Computed values

Crystal & System & Method & Remark & log₁₀ of the first-order rate constant for reaction from the adsorbed state, in s⁻¹, at 300 °C & log₁₀ of the first-order rate constant for reaction from the adsorbed state, in s⁻¹, at 400 °C \\
\hline
α-cristobalite SiO2(101) with 4.9 single silanols per nm² & reaction O-WCl4* + Si2H6 → O-WHCl3* + SiH2(SiH3)Cl (ligand swap with a co-reactant; following O-H* + WCl5 → O-WCl4* + HCl; the grafted W is bonded to one O and one OH of the surface), 1.63 nm² cell & transition-state theory on r²SCAN+rVV10 & not checked against measurements; the reference surface relaxed to a lower form & 4.7 & 5.9 \\